We ran DFT-HSE06 on AgCuAl2S4 (space group I-42m) and found that its calculated largest energy gap near the Fermi level is 2.610 eV and its calculated E_LUMO − E_HOMO is 2.610 eV.

We ran DFT-r2SCAN on the (001) RbSbS2 surface (space group P-1) (film 11.5 angstroms in thickness) and found that its calculated lowest direct bandgap is 2.152 eV.